Computed values

When LaCu3Si (space group No. 107) is calculated with r2SCAN, the states at the Fermi level per eV per atom of its element (La 5d) is 1.18, the states at the Fermi level per eV per atom of its element (La 4f) is 0.081, the states at the Fermi level per eV per atom of its element (Cu 3d) is 0.11 and the states at the Fermi level per eV per atom of its element (Si 3p) is 0.55.
We ran r2SCAN on RhPd4Pt5 (space group P4/mmm) and found that its states at the Fermi level per eV per atom of its element (Rh 4d) is 1.55, its states at the Fermi level per eV per atom of its element (Pd 4d) is 1.32 and its states at the Fermi level per eV per atom of its element (Pt 5d) is 1.40.
When Mg3Au (space group No. 194) is calculated with r2SCAN, the states at the Fermi level per eV per atom of its element (Au 5d) is 0.024.
When Ba5CaAu3 (space group No. 10) is calculated with r2SCAN, the states at the Fermi level per eV per atom of its element (Ba 5d) is 0.85, the states at the Fermi level per eV per atom of its element (Ca 3d) is 0.33 and the states at the Fermi level per eV per atom of its element (Au 5d) is 0.023.
When Sr3Ir2Sn2 (space group No. 57) is calculated with r2SCAN, the states at the Fermi level per eV per atom of its element (Sr 4d) is 0.21, the states at the Fermi level per eV per atom of its element (Ir 5d) is 0.43, the states at the Fermi level per eV per atom of its element (Sn 5s) is 0.012 and the states at the Fermi level per eV per atom of its element (Sn 5p) is 0.45.
We ran r²SCAN+rVV10 on Rb2Pt3CmS6 (space group No. 69) and found that its states at the Fermi level per eV per atom of its element (Pt 5d) is 0.26, its states at the Fermi level per eV per atom of its element (Cm 6d) is 0.028, its states at the Fermi level per eV per atom of its element (Cm 5f) is 0.065 and its states at the Fermi level per eV per atom of its element (S 3p) is 0.18.
When Ca3MgGa3 (space group Cmcm) is calculated with r2SCAN, the states at the Fermi level per eV per atom of its element (Ca 3d) is 0.46, the states at the Fermi level per eV per atom of its element (Ga 4s) is 0.035 and the states at the Fermi level per eV per atom of its element (Ga 4p) is 0.76.
We ran r2SCAN on ReIr2 (space group No. 63) and found that its states at the Fermi level per eV per atom of its element (Re 5d) is 0.46 and its states at the Fermi level per eV per atom of its element (Ir 5d) is 0.48.
We ran r2SCAN on La3MgGa2 (space group No. 164) and found that its states at the Fermi level per eV per atom of its element (La 5d) is 0.86, its states at the Fermi level per eV per atom of its element (La 4f) is 0.087, its states at the Fermi level per eV per atom of its element (Ga 4s) is 0.030 and its states at the Fermi level per eV per atom of its element (Ga 4p) is 0.33.
We ran r2SCAN on Mg2Ni (space group No. 70) and found that its states at the Fermi level per eV per atom of its element (Ni 3d) is 0.43.
When ZrTi2Rh2In3 (space group No. 38) is calculated with r2SCAN, the states at the Fermi level per eV per atom of its element (Zr 4d) is 0.41, the states at the Fermi level per eV per atom of its element (Ti 3d) is 0.61, the states at the Fermi level per eV per atom of its element (Rh 4d) is 0.31, the states at the Fermi level per eV per atom of its element (In 5s) is 0.022 and the states at the Fermi level per eV per atom of its element (In 5p) is 0.16.
When Zr3Ru2Pt (space group No. 123) is calculated with r2SCAN, the states at the Fermi level per eV per atom of its element (Zr 4d) is 0.64, the states at the Fermi level per eV per atom of its element (Ru 4d) is 0.39 and the states at the Fermi level per eV per atom of its element (Pt 5d) is 0.48.
We ran r2SCAN on Ba2AgGeSi2 (space group Fmmm) and found that its states at the Fermi level per eV per atom of its element (Ba 5d) is 0.25, its states at the Fermi level per eV per atom of its element (Ag 4d) is 0.013, its states at the Fermi level per eV per atom of its element (Ge 4s) is 0.011, its states at the Fermi level per eV per atom of its element (Ge 4p) is 0.075 and its states at the Fermi level per eV per atom of its element (Si 3p) is 0.15.
We ran r2SCAN on LaMg2Co (space group No. 63) and found that its states at the Fermi level per eV per atom of its element (La 5d) is 0.67, its states at the Fermi level per eV per atom of its element (La 4f) is 0.098 and its states at the Fermi level per eV per atom of its element (Co 3d) is 0.57.
When Co8Si (space group I4/mmm) is calculated with r2SCAN, the states at the Fermi level per eV per atom of its element (Co 3d) is 0.62 and the states at the Fermi level per eV per atom of its element (Si 3p) is 0.27.
We ran r2SCAN on RhPt2B (space group No. 59) and found that its states at the Fermi level per eV per atom of its element (Rh 4d) is 1.06, its states at the Fermi level per eV per atom of its element (Pt 5d) is 0.55 and its states at the Fermi level per eV per atom of its element (B 2p) is 0.10.
We ran r2SCAN on NiMnNp2S5 (space group No. 36) and found that its states at the Fermi level per eV per atom of its element (Ni 3d) is 0.61, its states at the Fermi level per eV per atom of its element (Mn 3d) is 0.11, its states at the Fermi level per eV per atom of its element (Np 6d) is 0.060, its states at the Fermi level per eV per atom of its element (Np 5f) is 0.55 and its states at the Fermi level per eV per atom of its element (S 3p) is 0.13.
When YAuSnTe3 (space group No. 63) is calculated with r²SCAN+rVV10, the states at the Fermi level per eV per atom of its element (Y 4d) is 0.015, the states at the Fermi level per eV per atom of its element (Au 5d) is 0.011, the states at the Fermi level per eV per atom of its element (Sn 5s) is 0.003, the states at the Fermi level per eV per atom of its element (Sn 5p) is 0.034, the states at the Fermi level per eV per atom of its element (Te 5s) is 0.00 and the states at the Fermi level per eV per atom of its element (Te 5p) is 0.020.
We ran r²SCAN+rVV10 on Ba2Pt4InBi3 (space group P-4m2) and found that its states at the Fermi level per eV per atom of its element (Ba 5d) is 0.60, its states at the Fermi level per eV per atom of its element (Pt 5d) is 0.39, its states at the Fermi level per eV per atom of its element (In 5s) is 0.076, its states at the Fermi level per eV per atom of its element (In 5p) is 0.64, its states at the Fermi level per eV per atom of its element (Bi 6s) is 0.054 and its states at the Fermi level per eV per atom of its element (Bi 6p) is 0.52.
We ran r2SCAN on YSc4Ni5 (space group No. 123) and found that its states at the Fermi level per eV per atom of its element (Y 4d) is 0.52, its states at the Fermi level per eV per atom of its element (Sc 3d) is 0.49 and its states at the Fermi level per eV per atom of its element (Ni 3d) is 0.37.
We ran r2SCAN on ZrNiPdAl (space group No. 164) and found that its states at the Fermi level per eV per atom of its element (Zr 4d) is 0.92, its states at the Fermi level per eV per atom of its element (Ni 3d) is 0.29, its states at the Fermi level per eV per atom of its element (Pd 4d) is 0.18 and its states at the Fermi level per eV per atom of its element (Al 3p) is 0.74.
We ran r2SCAN on Nb3GeB (space group No. 63) and found that its states at the Fermi level per eV per atom of its element (Nb 4d) is 0.46, its states at the Fermi level per eV per atom of its element (Ge 4s) is 0.004, its states at the Fermi level per eV per atom of its element (Ge 4p) is 0.059 and its states at the Fermi level per eV per atom of its element (B 2p) is 0.092.
We ran r2SCAN on Sr3YPt8 (space group No. 160) and found that its states at the Fermi level per eV per atom of its element (Sr 4d) is 0.47, its states at the Fermi level per eV per atom of its element (Y 4d) is 0.96 and its states at the Fermi level per eV per atom of its element (Pt 5d) is 0.62.
When Sc4Ir2Ag (space group No. 166) is calculated with r2SCAN, the states at the Fermi level per eV per atom of its element (Sc 3d) is 0.62, the states at the Fermi level per eV per atom of its element (Ir 5d) is 0.12 and the states at the Fermi level per eV per atom of its element (Ag 4d) is 0.057.